Simulation summary

Task: estimate the DFT-PBEsol result for a neutral Al_Zr center in AlCuIrZr (F-43m, cubic) (pure-element reservoirs, 32-atom supercell).
Answer: E_form 0.33 eV

Q: What does N12 give for Cd3Se4Sn (100) (I-42m, tetragonal) (15.6-Å-thick slab)?
A: The ionisation energy is 4.77 eV.

Q: What does MS2 give for Ca4Mg3 (R-3, rhombohedral)?
A: The DOS within ~0.4 eV of EF is 0.830 states/eV per atom.

Task: estimate the DFT-r2SCAN result for RbTl4AgO2S (P4/mmm).
Answer: volume per atom 28.7 Å³/atom

Task: estimate the r2SCAN+D3(BJ)-ATM result for Ag2AsBa2Sb (11-20) (P-6m2, hexagonal) (4.7-Å-thick slab).
Answer: CBM depth below vacuum 2.59 eV

Q: What does WC give for Nb2Sn3 (110) (Cmce, orthorhombic) (11.2-Å-thick slab)?
A: The DOS within ~0.2 eV of EF is 0.563 states/eV per atom.

Task: estimate the DFT-PBEsol result for the (010) surface of Au4Al (Cmmm) (4.9 Å film).
Answer: DOS within ~0.2 eV of EF 0.330 states/eV per atom

Q: What does BEEF-vdW give for NTiV (100) (P4/nmm, tetragonal) (6.0-Å-thick slab)?
A: The DOS within ~0.2 eV of EF is 0.858 states/eV per atom.

Task: estimate the DFT-HSE06 result for AlCoNb (010) (Pnma, orthorhombic) (3.9-Å-thick slab) (remark: doubtful: it includes the strain energy of another functional's geometry).
Answer: γ_surf 2.21 J m-2

Task: estimate the HISS result for tribarium tungstate (Ba3WO6) (C2/m, monoclinic).
Answer: theoretical largest eigenvalue gap in the neighborhood of the Fermi level 4.709 eV and theoretical HOMO-LUMO energy gap ΔEHL 4.709 eV

Q: What does DFT-r2SCAN give for Ba2OP2Sr2 (I4/mmm, tetragonal)?
A: The conduction-band effective mass is 0.27 mₑ.

Task: estimate the OFR2 result for a neutral V_Si center (site 2 of 3) in LaSi3Sr (Cmcm, orthorhombic) (pure-element reservoirs, 30-atom supercell) (remark: doubtful: it includes the strain energy of another functional's geometry).
Answer: E_form 0.11 eV